DFT results

bare, unpassivated (110) RuAl, Co atom (bonded to 5 C and Co) of intact adsorbed dicobalt hexacarbonyl tert-butylacetylene, coverage 1.00 per nm²
functional: r2SCAN+rVV10
remark: at best metastable, as a reacted form is lower
shortest bond length Co-C: 1.75 Å
longest bond length Co-C: 1.97 Å
bond length Co-Co: 2.50 Å
height above the adsorbate-free surface's top heavy atom: 3.9 Å

an isolated pair of neutral Al and Br atoms, lowest electronic state found, relative to the separate atoms
functional: scalar-relativistic LDA
remark: not checked against measurements
interaction energy (0.5 Å apart): 931.9 eV
interaction energy (0.6 Å apart): 536.2 eV
interaction energy (0.7 Å apart): 311.3 eV
interaction energy (0.8 Å apart): 190.2 eV
interaction energy (0.9 Å apart): 122.5 eV
interaction energy (1 Å apart): 81.67 eV

single Ir adatom on Ir(110)-(1×2), with missing rows
functional: r2SCAN+rVV10
remark: this method missed its lab check on barriers
hopping diffusion barrier in the easiest direction: 1.306 eV
hopping diffusion barrier in the second easiest direction: 1.510 eV

underdense amorphous InGaZnO₄ of density 4.75 g/cm³, O atom (bonded to 2 In, 1 Ga and 1 Zn at 1.86 to 2.56 Å), defect-free, quenched sample 3
functional: LAK on r2SCAN geometries
remark: such values missed their lab check; a learned potential made the glass; the sign means little, as η is near 1
quadrupole coupling C_Q of ¹⁷O: -2.85 MHz

a-In-Ga-O (cation ratio In:Ga = 1:1), O atom (bonded to 1 In and 2 Ga at 1.88 to 2.14 Å), defect-free, quenched sample 2
functional: r2SCAN with semicore states
remark: such values missed their lab check; a learned potential made the glass
quadrupole coupling C_Q of ¹⁷O: 4.65 MHz

polar orthorhombic (Pca21) Hf0.5Zr0.5O2 with Ca on 6.25% of the cation sites and compensating vacancies on 3.12% of the O sites, (111) film at 0% biaxial strain, one quasi-random Hf15Zr15Ca2O62 cell
functional: HSE06 on r2SCAN+rVV10 geometries
remark: not checked against measurements
calculated band gap (counting any defect levels): 5.1 eV

antiparallel bilayer of MoSe2 on WSe2 sliding from AbA BaB to AbA CbC stacking, sites lettered from the bottom, anions in capitals, strained to a common lattice
functional: optB86b-vdW
remark: not checked against measurements; sensitive to the choice of valence shells
interlayer binding energy (in AbA BaB stacking): 25.22 meV/Å²
sliding barrier (out of AbA BaB stacking): 27.66 meV per unit cell
sliding barrier per area (out of AbA BaB stacking): 2.944 meV/Å²
sliding barrier (out of AbA CbC stacking): 3.96 meV per unit cell
peak interlayer shear stress (out of AbA BaB stacking): 613 MPa

gaseous TiCl(NH2), name: amidochlorotitanium
functional: B2GP-PLYP-D3(BJ)//ωB97X-D3(BJ)
remark: the singlet is spin-contaminated, so the true gap is probably about twice this
electronic energy of the singlet relative to the triplet: 0.43 eV

neutral loss of PF₃ on electron ionization of gaseous Pt(PF₃)₂ (products: Pt(PF₃)⁺ + PF₃ + 2 e⁻)
functional: B2GP-PLYP-D3(BJ)//ωB97X-D3(BJ)
remark: not checked against measurements
thermochemical threshold energy at 0 K: 10.83 eV

one strontium atom on free-standing monolayer 1H-MoS₂ with a vacancy of one molybdenum and three of its sulfur neighbours (cut from the upper face), at the transition state for passing through
functional: r2SCAN+rVV10
height above the sheet's mid-plane: -0.46 Å
Bader charge of Sr: 1.38 e
Hirshfeld moment of Sr: 0.00 μB
net spin moment: 0 μB
shortest Sr-S distance: 2.71 Å
shortest Sr-Mo distance: 3.20 Å

interstitial O near the interface of amorphous Al2O3 on amorphous InGa3Zn2O8, 1.2 Å into the amorphous Al2O3 from interface 2, bonded to 1 Ga + 1 O + 1 Zn at charge +2, bonded to 2 Al + 1 Zn at charge -2, Fermi level at the VBM of amorphous InGa3Zn2O8, against O2 molecules
functional: r²SCAN
remark: one site in one model; not checked against measurements
formation energy (charge -1): 1.89 eV

biaxially strained (+1.5%) GaN(0001) with H termination outside the reaction site, reaction NH2* + H* → NH3(g) (recombinative desorption) at two neighbouring top atoms (Ga-NH2 and Ga-H), H on three top atoms in four, 1.08 nm² cell
functional: HSE06-D3(BJ)//r2SCAN+rVV10
remark: r2SCAN+rVV10 missed its lab check on barriers
activation barrier: 1.39 eV
reverse barrier (from the adsorbed products): 0.57 eV
overall barrier (largest rise from any state to a later one, desorption included): 2.65 eV

the reactant complex of the gas-phase oxidative addition RhCl(PF3)2 + HI → RhHClI(PF3)2, singlet
functional: ωB97X-D3(BJ)
entropy at 298 K and 1 bar relative to the separated reactants: -145.5 J/(mol K)
total Hirshfeld charge on the first reactant's atoms: -0.24 e

Re + Br dissociation channel of the isolated ReBr molecule
functional: r2SCAN-D4//ωB97X-D3(BJ)
remark: not checked against measurements; includes a large, rough spin-orbit shift; a ground state's spin is unsure
bond dissociation energy at 0 K: 3.16 eV

MgAl2O4 spinel (space group Fd-3m), La on Al's site
functional: r²SCAN
remark: this charge state isn't settled
Bader charge of the La atom (defect charge -1): 1.59 e

the reaction cyclo[C(CHCH3)CHCHCHCHCH]* + O* → cyclo[C(CHCH2)CHCHCHCHCH]* + OH* on Mo(110)
functional: RPBE//rev-vdW-DF2
remark: not checked against measurements
reaction energy (each species adsorbed separately): 0.51 eV